cobalt manganite in Cm, no. 8 by r²SCAN+rVV10 => computed least direct gap 0.56 eV
BaMn₂N₂ in I4/mmm, no. 139 by HSE06 => computed least direct gap 1.53 eV, density 6.07 g/cm³
ScPdP in F4̄3m, no. 216 by HSE06 => computed least direct gap 1.46 eV
CdZnO2 in P3m1 by HSE06 => computed least direct gap 1.51 eV, density 6.20 g/cm³, energy above competing phases 62 meV/atom